Computed values

MnGe (space group P6/mmm), (10-11) surface, 10.8 Å film by r2SCAN meta-GGA -> mean distance to the nearest neighbour 2.497 Å, distance between the film's outermost nuclei 10.77 Å, shortest distance between two atoms 2.469 Å
Ti3TaW4 (space group Cmm2), (100) surface, 6.3 Å film by r2SCAN meta-GGA -> mean distance to the nearest neighbour 2.599 Å, distance between the film's outermost nuclei 4.850 Å, shortest distance between two atoms 2.551 Å
lithium ozonide (space group Imm2, #44), (010) facet, 12.4 Å thick layer by r2SCAN meta-GGA -> mean distance to the nearest neighbour 1.507 Å, distance between the film's outermost nuclei 11.95 Å, shortest distance between two atoms 1.304 Å
Mg3RhAl3Si2 (space group P-62m), (10-10) surface, 11.6 Å film by r2SCAN meta-GGA -> mean distance to the nearest neighbour 2.585 Å, distance between the film's outermost nuclei 10.21 Å, shortest distance between two atoms 2.500 Å
Mg3Ga, (111)-oriented slab, approx. thickness 12 Å, Al instead of the outermost Ga by DFT (PBEsol) -> mean distance to the nearest neighbour 3.026 Å, height between the outermost atoms 10.13 Å, distance from a replaced site to the nearest atom of the rest of the film 3.015 Å
RhGaO4 (space group I41md), (100) surface, 9.5 Å film by r2SCAN meta-GGA -> mean distance to the nearest neighbour 1.901 Å, distance between the film's outermost nuclei 8.924 Å, shortest distance between two atoms 1.836 Å
honeycomb layered Na3SbCo2O6 by r2SCAN meta-GGA (remark: doubtful: the run may have ended in a false, metastable or unconverged electronic or spin state) -> mean distance to the nearest neighbour 2.102 Å
Ti2TaBi, (110)-oriented slab, approx. thickness 12 Å, Sb instead of the outermost Bi by DFT (PBEsol) -> mean distance to the nearest neighbour 2.779 Å, height between the outermost atoms 10.38 Å, distance from a replaced site to the nearest atom of the rest of the film 2.979 Å
Zr6N5 (space group C2/m, #12), (110) facet, 4.6 Å thick layer by r2SCAN meta-GGA -> mean distance to the nearest neighbour 2.136 Å, distance between the film's outermost nuclei 3.549 Å, shortest distance between two atoms 2.088 Å
Zr4RhGa (space group I422), (100) surface, 6.6 Å film by r2SCAN meta-GGA -> mean distance to the nearest neighbour 2.667 Å, distance between the film's outermost nuclei 4.779 Å, shortest distance between two atoms 2.543 Å
Ir7Rh3 (space group C2/m, #12), (110) facet, 11.0 Å thick layer by r2SCAN meta-GGA -> mean distance to the nearest neighbour 2.630 Å, distance between the film's outermost nuclei 9.971 Å, shortest distance between two atoms 2.580 Å
Sc5Sb4S (space group I4/mmm), (110) surface, 5.7 Å film by r2SCAN meta-GGA -> mean distance to the nearest neighbour 2.780 Å, distance between the film's outermost nuclei 3.499 Å, shortest distance between two atoms 2.499 Å
Y3Cu4Zn2 (space group C2/m, #12), (110) facet, 15.5 Å thick layer by r2SCAN meta-GGA -> mean distance to the nearest neighbour 2.609 Å, distance between the film's outermost nuclei 14.04 Å, shortest distance between two atoms 2.375 Å
Ba2Au2Sn (space group Immm), (010) surface, 9.6 Å film by r2SCAN meta-GGA -> mean distance to the nearest neighbour 3.035 Å, distance between the film's outermost nuclei 9.179 Å, shortest distance between two atoms 2.804 Å
PbSnS2 (space group P-3m1, #164), (10-10) facet, 4.7 Å thick layer by r2SCAN meta-GGA -> mean distance to the nearest neighbour 2.617 Å, distance between the film's outermost nuclei 3.503 Å, shortest distance between two atoms 2.559 Å
AsP3 (space group Cm), sheet, 1 layer by r2SCAN+D3(BJ) -> mean distance to the nearest neighbour 2.273 Å, height between the outermost atoms 1.334 Å, lattice constant a 3.341 Å, lattice constant b 5.786 Å
PtSSe (space group C2/m), sheet, 3 layers by HSE06+D3 -> mean distance to the nearest neighbour 2.408 Å, height between the outermost atoms 13.47 Å, mean spacing of the layers 5.361 Å
CaY3 (space group P-6m2, #187), (11-20) facet, 5.4 Å thick layer by r2SCAN meta-GGA -> mean distance to the nearest neighbour 3.466 Å, distance between the film's outermost nuclei 4.021 Å, shortest distance between two atoms 3.365 Å
WPt2Cu (space group P4/mmm), (110) surface, 3.9 Å film by r2SCAN meta-GGA -> mean distance to the nearest neighbour 2.603 Å, distance between the film's outermost nuclei 2.015 Å, shortest distance between two atoms 2.563 Å
YGe (space group I41/amd, #141), (001) facet, 10.6 Å thick layer by r2SCAN meta-GGA -> mean distance to the nearest neighbour 2.905 Å, distance between the film's outermost nuclei 8.220 Å, shortest distance between two atoms 2.864 Å
Zr3Co2PtAl3 (space group P-62m, #189), (10-10) facet, 18.0 Å thick layer by r2SCAN meta-GGA -> mean distance to the nearest neighbour 2.568 Å, distance between the film's outermost nuclei 16.62 Å, shortest distance between two atoms 2.463 Å
Po3Bi2 (space group R-3m, #166), two-dimensional structure, 1 ML by r2SCAN+D3(BJ) -> mean distance to the nearest neighbour 3.174 Å, height between the outermost atoms 7.784 Å, lattice constant a 4.459 Å
MoPt6Ni5 (space group Immm, #71), (001) facet, 11.4 Å thick layer by DFT (PBEsol) -> mean distance to the nearest neighbour 2.566 Å, distance between the film's outermost nuclei 9.437 Å, shortest distance between two atoms 2.523 Å
Sr6AlSb2 (space group P-62m, #189), (10-10) facet, 14.9 Å thick layer by DFT (PBEsol) -> mean distance to the nearest neighbour 3.306 Å, distance between the film's outermost nuclei 13.47 Å, shortest distance between two atoms 3.192 Å
Au3Ag8, (100)-oriented slab, roughly 9 Å in thickness, a {510} face of the cubic parent, outermost silver substituted with copper by DFT (PBEsol) -> mean distance to the nearest neighbour 2.725 Å, height between the outermost atoms 7.426 Å, distance from a replaced site to the nearest atom of the rest of the film 2.525 Å
SnGeSeTe (space group R3m, #160), (010) facet, 6.3 Å thick layer by DFT (PBEsol) -> mean distance to the nearest neighbour 2.638 Å, distance between the film's outermost nuclei 4.202 Å, shortest distance between two atoms 2.554 Å
Ru4AuAl5 (space group P4/mmm, #123), (110) facet, 6.4 Å thick layer by r2SCAN meta-GGA -> mean distance to the nearest neighbour 2.544 Å, distance between the film's outermost nuclei 4.598 Å, shortest distance between two atoms 2.499 Å
Cu2HgSiS2Se2 (space group Fmm2, #42), (110) facet, 8.3 Å thick layer by r2SCAN meta-GGA -> mean distance to the nearest neighbour 2.282 Å, distance between the film's outermost nuclei 8.109 Å, shortest distance between two atoms 2.054 Å
Rh8Co (space group I4/mmm, #139), (100) facet, 8.0 Å thick layer by r2SCAN meta-GGA (remark: not the ground state) -> mean distance to the nearest neighbour 2.564 Å, distance between the film's outermost nuclei 6.499 Å, shortest distance between two atoms 2.534 Å
BaNiSi (space group P4/nmm, #129), (100) facet, 10.0 Å thick layer by r2SCAN meta-GGA -> mean distance to the nearest neighbour 2.553 Å, distance between the film's outermost nuclei 8.495 Å, shortest distance between two atoms 2.206 Å
LaInO (space group P4/nmm), (100) surface, 4.0 Å film by r2SCAN meta-GGA -> mean distance to the nearest neighbour 2.465 Å, distance between the film's outermost nuclei 1.964 Å, shortest distance between two atoms 2.269 Å
Fe3Co2Ni2 (space group R3m, #160), (11-20) facet, 4.9 Å thick layer by r2SCAN meta-GGA -> mean distance to the nearest neighbour 2.377 Å, distance between the film's outermost nuclei 3.887 Å, shortest distance between two atoms 2.306 Å